DFT results

LAK with a full core hole on r2SCAN geometries predicts that an O atom (neighbours Ga at 1.85 Å (which has 4 O), Zn at 2.04 Å (3 O), Zn at 2.05 Å (5 O), In at 2.14 Å (5 O)) in amorphous InGaZnO4 with a low mass density of 5.53 g cm⁻³ (sample 3, generated by quenching, no defect introduced, smeared by 1 eV, energy axis anchored to the peak position measured for ZnO) (remark: such values missed their lab check; a learned potential made the glass) has a rising-edge energy at 0.25 Mb in the O K-edge absorption spectrum of 532.57 eV, a centre of gravity of the oxygen K-edge X-ray absorption spectrum over 528–548 eV of 538.61 eV, an E_peak (O K-edge XAS, peak 1 of 2) of 535.0 eV and an O K-edge absorption peak energy (2nd of 2 peaks) of 539.1 eV.